Computed values

compound	symmetry	system	theory	remark	result	lab value
Ta	Pnma, orthorhombic	-	DFT (r2SCAN)	-	density 16.59 g/cm³; atomization energy per atom 7.92 eV/atom; density of states at the Fermi energy 1.183 per eV per atom	Ta (Im-3m): cohesive energy = 187 kcal/mol (298 K); Ta (bcc, Im-3m): density = 16.7 g/cm³ (293 K)
ThAuIn	F-43m	(331) surface	DFT (r2SCAN)	may be polar	E_surf 1.42 J m-2	-
Al2Cu9Ba	I4_1/amd, tetragonal	-	DFT (r2SCAN)	-	modulus of rigidity 36 GPa; Young modulus 96 GPa	-
ZnBe2S3	Cc	-	DFT (r2SCAN)	-	interband spacing to the next-higher band at the electron band edge 0.07 eV; closest approach in energy of the top valence band to the next lower band around the VBM 0.00 eV; minimum eigenvalue of the hole effective-mass tensor 0.91 mₑ; effective hole mass mh* along the direction of largest mass 1.28 mₑ; energy separation between the VBM and the opposite-spin valence band edge 0.00 eV; separation ΔE between the top valence band and the next lower band at the hole band edge 0.02 eV	-
HfMgN2	R-3m, rhombohedral	-	DFT (r2SCAN)	-	E_f -1.67 eV/atom	-
TeSeO4	Pca2_1, orthorhombic	-	hybrid DFT (HSE06)	-	theoretical direct band gap 3.65 eV	-
HfPt6Ag	R-3m	-	DFT (r2SCAN)	-	density 19.05 g/cm³; formation energy ΔEcp relative to the most competing phases 28 meV atom⁻¹; atomization energy per atom 6.00 eV/atom; density of states at the Fermi energy 0.91 per eV per atom	-
Mg2Cu6Na4As4SeS12(100) surface	I-42m, tetragonal	-	DFT (r2SCAN)	-	E_surf 0.33 J m-2	-
Sr2CoNbO6	Fm-3m	(110) surface, no spin	r2SCAN+U	-	E_surf 1.69 J m-2	-
ordered Ga0.5Al0.5Sb	P-4m2, tetragonal	V_Al⁰	r2SCAN+rVV10	-	change in total supercell magnetisation on introducing a vacancy 0.00 Bohr magnetons	-
Cs3Ta2As4O12Cl	P-1	-	DFT (r2SCAN)	-	volume per atom 20.0 Å³ per atom	-
cubic VSrO3	-	-	DFT (r2SCAN)	the magnetic order is undecided	site magnetic moment (max.) 0.82 Bohr magnetons; saturation magnetic polarisation Js 0.21 T; absolute value of the spin polarization at EF 99 %; lowest energy among non-FM spin configurations, referenced to FM 3.6 meV per magnetic atom	-
Nb2Ti2Mg5C3O6	P6_3/mmc, hexagonal	-	DFT (r2SCAN)	-	incompressibility 203 GPa	-
Si2O3S	C2/m, monoclinic	-	r2SCAN+rVV10	-	density 1.80 g/cm³; formation energy ΔEcp relative to the most competing phases 77 meV atom⁻¹; atomization energy per atom 5.95 eV/atom	-
LiAgBeGeS4	Pc	Ga on Ge's site	the study of a defect (r2SCAN, against HSE06's band edges, with one trapped carrier's self-interaction removed)	-	E_form (mid-gap Fermi level, growth conditions favoring the defect) 0.04 eV	-
Zn2Ba2As2O(112) surface	P-4m2, tetragonal	-	RPBE	-	ΔE_C (RPBE) 4.19 eV	-